AlH(CH3)2 adsorbed on CoAl(110) exposing both Al and Co atoms / rev-vdW-DF2 (remark: some starts fell apart, so it may be short-lived) / shortest interfacial Al–Co bond, adsorbate Al to surface Co: 2.54 angstrom / shortest adsorbate-surface Al-Al bond length: 2.88 angstrom / shortest interfacial H–Co bond, adsorbate H to surface Co: 1.53 angstrom / adsorbate Al–C bond length: 1.99 angstrom / adsorbate Al–H bond length: 1.98 angstrom